A surface O atom (bonded to 2 Ga and Zn, and to In of the adsorbate; 0.5 Å below the adsorbate-free surface's top heavy atom) beside the adsorbed product of the step O-H* + In(acac)3 → O-In(acac)2* + Hacac on amorphous InGaZnO4 with 6.9 OH per nm² (coverage 0.86 per nm²) was studied in r2SCAN+rVV10 (remark: one small patch, and a learned potential made the glass; the surface is metastable, as it has a lower form; the product may have lower forms), where its length of the shortest oxygen–gallium bond equals 1.92 Å, its maximum bond distance r_max(O–Ga) equals 2.13 Å, its O–Zn bond length equals 1.93 Å and its oxygen–indium bond distance to the adsorbate equals 2.21 Å. Within r2SCAN+rVV10, a surface O atom (bonded to 2 Ga, and to Hf of the adsorbate; 0.1 Å above the adsorbate-free surface's top heavy atom) beside the adsorbed product of the step HfCl4 → HfCl3* + Cl* on pristine β-Ga2O3(010) (surface coverage 0.73 nm⁻²) (remark: the surface is metastable, as it has a lower form; the product may have lower forms) is found to have a length of the shortest oxygen–gallium bond of 1.89 Å, a maximum bond distance r_max(O–Ga) of 2.05 Å and an oxygen–hafnium bond distance to the adsorbate of 2.02 Å.